First-principles data

When GeBi3SbTe7 [P3m1] (at 4 GPa) is calculated with GLLB-SC, the hole effective mass (harmonic mean over directions) is 0.031 m₀.
We ran mBJ on Si3GeN4SeO [P1] (remark: doubtful) and found that its hole effective mass (harmonic mean over directions) is 3.958 m₀.
When Ge3Hf3N8 [P-6] (-3% biaxial strain in the (0001) plane) is calculated with DFT-PBE, the hole effective mass (harmonic mean over directions) is 1.557 m₀, the strain energy is 21.16 meV atom⁻¹ and the average of the two in-plane principal stresses (tension taken as positive) is -7.126 GPa.
We ran PBE+D3(BJ) on ordered Mo0.25W0.75S2 [Imm2] (+1.6% biaxial strain in the (001) plane, other dimensions held) and found that its hole effective mass (harmonic mean over directions) is 0.687 m₀, its strain energy is 4.047 meV atom⁻¹ and its average of the two in-plane principal stresses (tension taken as positive) is 2.409 GPa.
We ran r2SCAN+rVV10 on Ge2O3 [Cmcm] (remark: doubtful) and found that its hole effective mass (harmonic mean over directions) is 1.633 m₀.
We ran DFT-PBE on MgCdZn2O4 [Cm] (+2% biaxial strain in the (001) plane) and found that its hole effective mass (harmonic mean over directions) is 0.565 m₀, its strain energy is 4.210 meV atom⁻¹ and its average of the two in-plane principal stresses (tension taken as positive) is 2.778 GPa.
We ran rev-vdW-DF2 on ordered W0.5Mo0.5Te2 [P-6m2] (+1.5% biaxial strain in the (0001) plane, other dimensions held) and found that its hole effective mass (harmonic mean over directions) is 1.277 m₀ and its average of the two in-plane principal stresses (tension taken as positive) is 2.233 GPa.
We ran rSCAN on Pb2HfTiS6 [Amm2] and found that its hole effective mass (harmonic mean over directions) is 0.626 m₀.
When NaLiI6O16 [P-4] (+0.8% biaxial strain in the (100) plane) is calculated with DFT-PBE (remark: doubtful), the hole effective mass (harmonic mean over directions) is 3.156 m₀.
When MoSeS [P-3m1] (-1.6% biaxial strain in the (0001) plane) is calculated with r2SCAN+D3(BJ) (remark: doubtful), the hole effective mass (harmonic mean over directions) is 0.872 m₀.
When ordered WSe0.25S1.75 [Cm] (-3% biaxial strain in the (100) plane) is calculated with optB88-vdW, the hole effective mass (harmonic mean over directions) is 0.854 m₀.
When ordered Zn0.5Cd0.5Se [P3m1] (+2.4% biaxial strain in the (0001) plane) is calculated with DFT-PBE, the hole effective mass (harmonic mean over directions) is 0.204 m₀, the strain energy is 7.876 meV atom⁻¹ and the average of the two in-plane principal stresses (tension taken as positive) is 2.006 GPa.
When AlB2N3 [C2/m] is calculated with rev-vdW-DF2 (remark: doubtful), the hole effective mass (harmonic mean over directions) is 1.029 m₀.
We ran DFT-PBE on Zn2SeTe [Pm] (-0.75% biaxial strain in the (001) plane) and found that its hole effective mass (harmonic mean over directions) is 0.225 m₀.
When W3MoS6Se2 [P3m1] (-1.5% uniaxial strain along [11-20]) is calculated with GFN1-xTB (tight binding), the hole effective mass (harmonic mean over directions) is 0.757 m₀, the strain energy is 2.309 meV atom⁻¹ and the uniaxial stress (tension positive) is -2.875 GPa.
When a nanosheet of BiSb3Te6 is calculated with GLLB-SC, the hole effective mass (harmonic mean over directions) is 0.724 m₀.
We ran DFT-PBE on ordered HfS0.25Se1.75 [Cm] (remark: doubtful: the gap is so narrow that the bands may be inverted) and found that its hole effective mass (harmonic mean over directions) is 0.284 m₀.
We ran DFT-r2SCAN on B3N2P [Imm2] (-1.6% uniaxial strain along [100]) (remark: doubtful) and found that its hole effective mass (harmonic mean over directions) is 0.338 m₀.
When LiCuS [P6_3/mmc] (+3% biaxial strain in the (0001) plane) is calculated with DFT-r2SCAN, the hole effective mass (harmonic mean over directions) is 0.361 m₀, the strain energy is 18.04 meV atom⁻¹ and the average of the two in-plane principal stresses (tension taken as positive) is 6.130 GPa.
When HfGeSi2O8 [Pm] (+3% biaxial strain in the (010) plane) is calculated with DFT-PBEsol, the hole effective mass (harmonic mean over directions) is 1.774 m₀, the strain energy is 21.24 meV atom⁻¹ and the average of the two in-plane principal stresses (tension taken as positive) is 11.59 GPa.
When Pb2HfZrO6 [P4/mmm] is calculated with rSCAN (remark: doubtful), the hole effective mass (harmonic mean over directions) is 0.768 m₀.
We ran DFT-PBEsol on AlBN2 [P3m1] (-1.5% biaxial strain in the (0001) plane) and found that its hole effective mass (harmonic mean over directions) is 1.156 m₀, its strain energy is 7.103 meV atom⁻¹ and its average of the two in-plane principal stresses (tension taken as positive) is -9.578 GPa.
When Zn3S2Se [Cm] is calculated with SCAN, the hole effective mass (harmonic mean over directions) is 0.432 m₀.
We ran DFT-PBE on ordered Ge0.1875Si0.8125 [Cm] (+0.8% biaxial strain in the (001) plane) and found that its hole effective mass (harmonic mean over directions) is 0.190 m₀, its strain energy is 1.449 meV atom⁻¹ and its average of the two in-plane principal stresses (tension taken as positive) is 1.376 GPa.
When PbTi2SnO6 [P4mm] (+1.5% biaxial strain in the (110) plane) is calculated with GLLB-SC, the hole effective mass (harmonic mean over directions) is 0.652 m₀.
When Mg4GeSiO8 [P3m1] is calculated with DFT-PBE, the hole effective mass (harmonic mean over directions) is 3.443 m₀.
When Mg2SnSiN4 [C2] (at 12 GPa) is calculated with DFT-PBE (remark: doubtful), the hole effective mass (harmonic mean over directions) is 3.782 m₀.
We ran DFT-PBEsol on InGaZnO4 [R3m] (-1.5% uniaxial strain along [0001]) (remark: doubtful) and found that its hole effective mass (harmonic mean over directions) is 1.029 m₀.
As measured, unstrained SiC (phase not stated) has a hole mass of 1 m_e. We ran GFN1-xTB (tight binding) on 21R-SiC (+2% biaxial strain in the (0001) plane, other dimensions held) and found that its hole effective mass (harmonic mean over directions) is 0.735 m₀, its strain energy is 14.12 meV atom⁻¹ and its average of the two in-plane principal stresses (tension taken as positive) is 9.606 GPa.
We ran DFT-PBE on trigonal Li2ZrF6 (remark: doubtful) and found that its hole effective mass (harmonic mean over directions) is 2.235 m₀.
When ordered Ge0.75Si0.25O2 [Cmmm] (+0.5% biaxial strain in the (100) plane) is calculated with AM05, the hole effective mass (harmonic mean over directions) is 1.357 m₀.
When CdHg5Se6 [P1] is calculated with DFT-PBEsol, the hole effective mass (harmonic mean over directions) is 0.974 m₀.